Computed values

When an In atom (bonded to 5 O at 2.06 to 2.16 Å) (the lower in coupling of 2 such) in amorphous ternary oxide containing indium and gallium in a mole ratio of 3 to 1 (quenched sample no. 7, free of defects) is calculated with r²SCAN (remark: such values missed their lab check, which had only other elements; a learned potential made the glass), the ¹¹⁵In quadrupolar coupling constant C_Q is 180 MHz and the electric-field-gradient (EFG) asymmetry η is 0.69.
When an In atom (bonded to 5 O at 2.12 to 2.15 Å) in amorphous In-Zn oxide (In:Zn = 2:1) (defect-free, quenched sample 5) is calculated with HSE06 on r2SCAN geometries (remark: such values missed their lab check, which had only other elements; a learned potential made the glass), the ¹¹⁵In quadrupolar coupling constant C_Q is 151 MHz.
When an In atom (bonded to 5 O; to 6 O without the defect; 1.81 Å from the defect) at an O vacancy (charge +2; the missing O was bonded to 4 In; nearest metals In at 1.8 Å, In at 2.4 Å, In at 2.9 Å, In at 3.0 Å and Zn at 3.2 Å) in amorphous ternary oxide containing indium and zinc in a mole ratio of 5 to 1 is calculated with LAK on r2SCAN geometries (remark: such values missed their lab check, which had only other elements; a learned potential made the glass), the ¹¹⁵In quadrupolar coupling constant C_Q is -196 MHz.
When an In atom (bonded to 5 O at 2.12 to 2.18 Å) (the lower in coupling of 2 such) in amorphous form of In2O3 (quenched sample no. 7, free of defects) is calculated with r²SCAN (remark: such values missed their lab check, which had only other elements; a learned potential made the glass), the ¹¹⁵In quadrupolar coupling constant C_Q is 247 MHz and the electric-field-gradient (EFG) asymmetry η is 0.44.